DFT results

MgMn2MoO6 (P1)
functional: r2SCAN+U
mass per unit volume: 4.94 g cm⁻³
decomposition energy (negative if stable): 48 meV/atom

Na5LiB6O12 (C2)
functional: r2SCAN meta-GGA
net magnetic moment μ: 0.00 Bohr magnetons per atom

(10-11)-oriented Rb$_{3}$SbTe$_{3}$Se surface (R3m, no. 160)
functional: r2SCAN+rVV10
surface energy per unit area: 0.30 J/m^2

AlVSeS$_{3}$ (Cm, no. 8)
functional: r2SCAN+rVV10
V/N: 19.9 Å3/atom

MgAl$_{2}$SiO$_{6}$ (R-3, no. 148)
functional: r2SCAN meta-GGA
V/N: 8.5 Å3/atom

Ti$_{7}$Mn$_{8}$Ga (Pm-3m, no. 221)
functional: DFT (PBEsol)
bulk modulus B$_{0}$: 179 GPa

(100)-oriented rutile GeO$_{2}$ surface (P4$_{2}$/mnm, no. 136)
functional: r2SCAN meta-GGA
surface energy per unit area: 1.19 J/m^2

PdScTe$_{3}$ (R-3, no. 148)
functional: r2SCAN+rVV10
net magnetic moment μ: 0.00 Bohr magnetons per atom

STAS (Sr$_{3}$Al$_{3}$TaSi$_{2}$O$_{14}$)
functional: an optimally tuned hybrid (PBE-based)
tuned SR EXX fraction: 34.3 %
spread of the Wannier function used for tuning: 1.04 Å²

ZnGaPO (Pna2$_{1}$, no. 33)
functional: r2SCAN+rVV10
E$_{f}$: -0.97 eV atom⁻¹

Th$_{2}$ScP$_{2}$ON (R3m, no. 160)
functional: AFQMC on the volume (with the RPA's size correction)
V$_{AFQMC}$: 19.19 Å3/atom
AFQMC volume correction: -0.8 %
B$_{0}$ (AFQMC): 131 GPa

PtGe$_{2}$O$_{6}$ (P4$_{2}$/mnm, no. 136), spin-restricted
functional: r2SCAN meta-GGA
bulk modulus B$_{0}$: 258 GPa

Zr$_{3}$Ti$_{2}$Mn$_{3}$ (C2, no. 5)
functional: r2SCAN meta-GGA
net magnetic moment μ: 0.31 Bohr magnetons per atom

FeCoAu2 (P4mm)
functional: r2SCAN meta-GGA
E$_{f}$: -0.10 eV atom⁻¹

Bi$_{2}$O$_{3}$ (Cmc2$_{1}$, no. 36)
functional: G0W0 with spin-orbit coupling
calculated energy gap: 3.78 eV
measured: Bi2O3 (phase not stated): band gap = 2.8 eV (300 K, direct)

NiMoN2 (P63/mmc)
functional: r2SCAN meta-GGA
V/N: 10.9 Å3/atom

(331)-oriented ScNiAs surface (F-43m, no. 216), spin-restricted
functional: r2SCAN meta-GGA
remark: may be polar
surface energy per unit area: 1.84 J/m^2

Rh$_{2}$Sn$_{6}$Ge (P-3m1, no. 164)
functional: r2SCAN meta-GGA
V/N: 24.5 Å3/atom

MnBe2 (Fd-3m)
functional: r2SCAN meta-GGA
V/N: 9.3 Å3/atom

AlVSiBO6 (P21/c)
functional: r2SCAN+U
calculated smallest direct gap: 3.70 eV

Si3B22C4 (P1), (010) surface
functional: r2SCAN meta-GGA
remark: may be polar
surface energy per unit area: 2.70 J/m^2

SrW3 (P-3m1)
functional: r2SCAN meta-GGA
mass per unit volume: 9.82 g cm⁻³
decomposition energy (negative if stable): 67 meV/atom
atomisation energy per atom: 6.36 eV atom⁻¹
DOS(E$_{F}$): 0.44 per eV per atom

LuVBi2 (P-3m1)
functional: r2SCAN+rVV10
mass per unit volume: 10.11 g cm⁻³
decomposition energy (negative if stable): 100 meV/atom
atomisation energy per atom: 4.04 eV atom⁻¹
DOS(E$_{F}$): 0.45 per eV per atom

RhOCl (F-43m)
functional: r2SCAN meta-GGA
E$_{f}$: -0.79 eV atom⁻¹

ZnAl2GeSe6 (Cc)
functional: r2SCAN+rVV10
E$_{f}$: -0.70 eV atom⁻¹

Bi$_{4}$O$_{5}$S (Aea2, no. 41)
functional: r2SCAN+rVV10
V/N: 18.2 Å3/atom

Mg$_{5}$VO$_{6}$ (C2/m, no. 12)
functional: HSE06 hybrid DFT
calculated smallest direct gap: 3.33 eV

Tl5Si2 (P21/c)
functional: r2SCAN meta-GGA
V/N: 27.3 Å3/atom

Ga$_{2}$GeWN$_{4}$ (P3m1, no. 156)
functional: r2SCAN meta-GGA
mass per unit volume: 7.25 g cm⁻³
atomisation energy per atom: 4.78 eV atom⁻¹

Zr7As8 (P4/mmm)
functional: the learned potential PET-MAD, at its own relaxed structure and not DFT's
MLIP-relaxed volume: 21.30 Å3/atom
MLIP formation energy (MLIP-relaxed structures): -1.192 eV atom⁻¹
machine-learned force field energy above the hull of competing phases at MLFF-optimised geometries: 65 meV/atom

Y$_{2}$MgZrSe$_{6}$ (Fdd2, no. 43), spin-restricted
functional: r2SCAN+rVV10
V/N: 26.1 Å3/atom

U$_{2}$IrZn$_{3}$ (P6$_{3}$/mmc, no. 194)
functional: r2SCAN meta-GGA
shear modulus μ: 59 GPa
Young's modulus: 150 GPa